Compound	System	Theory	Remark	Result
Co substituting for Al at the coincidence interface of RuAl(110) with Ta-terminated WC-type TaN(0001)	substituting on the most open Al site, one solute atom per 1.51 nm², matched at 6:10 surface cells, rotated by 24.7°, TaN strained by 1.6% and -0.5%	DFT (r2SCAN)	not checked against measurements; an idealized interface, with no sites tried inside the TaN	bulk-to-segregation-site energy difference for the solute, substitutional in bulk RuAl as reference (negative = exothermic segregation) -0.16 eV
W substituting for Ru at the coincidence interface of RuAl(110) with O-terminated α-quartz SiO2(0001)	substituting for Ru 2.5 Å from the interface plane, one solute atom per 1.26 nm², matched at 10:6 surface cells, rotated by 0°, SiO2 strained by 1.1% and -1%	DFT (r2SCAN)	not checked against measurements; an idealized interface, with no sites tried inside the SiO2; the partner has distorted; may not be fully relaxed; the host has moments that may be an artifact; the interface was relaxed in a higher electronic state	bulk-to-segregation-site energy difference for the solute, substitutional in bulk RuAl as reference (negative = exothermic segregation) -2.56 eV
W substituting for Ru at the Σ5 (210)[001] symmetric tilt grain boundary in CsCl-type RuAl	one solute atom per 1.19 nm²	RPBE	not checked against measurements	minimum segregation energy over all sites, relative to a substitutional site in bulk RuAl (negative if bound) -1.75 eV
Ti substituting for Ru at the coincidence interface of RuAl(110) with N-terminated TiN(111)	one solute atom per 1.64 nm², matched at 13:21 surface cells, rotated by 11.3°, TiN strained by 1.7% and -1.2%	DFT-PBEsol	not checked against measurements; an idealized interface, with no sites tried inside the TiN	minimum segregation energy over all sites, relative to a substitutional site in bulk RuAl (negative if bound) -2.72 eV